COOH adsorbed on Ru(10-11) by rev-vdW-DF2 → shortest O–Ru bond length between adsorbate and surface 2.12 angstrom, shortest C–Ru bond length between adsorbate and surface 2.12 angstrom, longest oxygen-carbon bond length in the adsorbate 1.36 angstrom, length of the O–H bond in the adsorbed state 0.98 angstrom